compound  space group  case  theory  remark  net p spin on the atom (in its PAW sphere) [electrons]
monoclinic HfO2  P21/c  Y on Hf's site next to interstitial Li, charge +1, spin 1/2, about C1 symmetry, nucleus: O with 2 Hf at 2.01 to 2.09 Å and 1 Y at 2.16 Å, 2.9 Å from the atom with the most spin  DFT-HSE06  a lower, rearranged state exists  0.021
baddeleyite (O₂Zr)  -  complex of an O vacancy defect and Sr at the Zr position, charge -1, spin 1/2, on the O site with 3 Zr at a mean 2.09 Å, about C1 symmetry, nucleus: O with 4 Zr at 2.17 to 2.33 Å, 2.18 Å from the atom with the most spin  DFT-HSE06  -  0.015
α-Al₂O₃  -  complex of Y at the Al position and Y at the Al position, charge -1, spin 1/2, about C1 symmetry, nucleus: O with 4 Al at 1.91 to 2.06 Å, 3.05 Å from the atom with the most spin  DFT-HSE06  -  0.002